Ga6InP7 in #160, +2% biaxial strain in the (0001) plane
functional: DFT-r2SCAN
remark: without LO-TO splitting
highest zone-center phonon frequency: 385 cm⁻¹

AgKF2 in #194, +3% biaxial strain in the (11-20) plane, other dimensions held
functional: DFT-r2SCAN
remark: without LO-TO splitting
highest zone-center phonon frequency: 323 cm⁻¹

MoTi2Hf in #71
functional: DFT-HSE06
remark: without LO-TO splitting
highest zone-center phonon frequency: 264 cm⁻¹

MgZnTe2 in P-4m2, +1.2% uniaxial strain along [001]
functional: DFT-PBEsol
remark: without LO-TO splitting
highest zone-center phonon frequency: 274 cm⁻¹

Cu2Pb3Se2Te3 in R3m
functional: SevenNet-l3i5 (machine-learned potential)
remark: without LO-TO splitting
highest zone-center phonon frequency: 143 cm⁻¹

GaHg2AgS4 in #121, -1% biaxial strain in the (001) plane
functional: PET-OMat-S (machine-learned potential)
remark: without LO-TO splitting
highest zone-center phonon frequency: 309 cm⁻¹

ordered Si0.4Ge0.6 in #160
functional: DFT-PBEsol
remark: without LO-TO splitting
highest zone-center phonon frequency: 466 cm⁻¹

ordered Sn0.75Ge0.25O2 in #47
functional: DFT-r2SCAN
remark: without LO-TO splitting
highest zone-center phonon frequency: 824 cm⁻¹

LuBa2PO6 in #225, +1.6% biaxial strain in the (001) plane, other dimensions held
functional: DFT-PBEsol
remark: without LO-TO splitting
highest zone-center phonon frequency: 718 cm⁻¹

AuNaF6 in #166, at 1.5 GPa
functional: DFT-HSE06
remark: doubtful: two programs disagree under PBEsol; without LO-TO splitting
highest zone-center phonon frequency: 645 cm⁻¹

SnZnCuAgTe4 in #82
functional: MACE-MPA-0 (machine-learned potential)
remark: without LO-TO splitting
highest zone-center phonon frequency: 168 cm⁻¹

La2RuC in Immm
functional: MACE-MPA-0 (machine-learned potential)
remark: without LO-TO splitting
highest zone-center phonon frequency: 658 cm⁻¹

Mo3V2Nb in #12
functional: DFT-PBEsol
remark: without LO-TO splitting
highest zone-center phonon frequency: 278 cm⁻¹

AlCu2Ni2 in #139, +1% biaxial strain in the (001) plane
functional: EAM (force field)
remark: without LO-TO splitting
highest zone-center phonon frequency: 278 cm⁻¹

ordered AlAs0.25Sb0.75 in #115, -2% uniaxial strain along [100]
functional: DFT-r2SCAN
remark: without LO-TO splitting
highest zone-center phonon frequency: 359 cm⁻¹

BiNO2F6 in #65, at 3 GPa
functional: SevenNet-l3i5+D3(BJ) (machine-learned potential)
remark: without LO-TO splitting
highest zone-center phonon frequency: 2516 cm⁻¹